When TiNi<sub>4</sub>Si<sub>3</sub> (Cmm2, orthorhombic) is calculated with DFT (LDA), the density of states within about 0.4 eV of the Fermi energy is 0.505 states/eV per atom.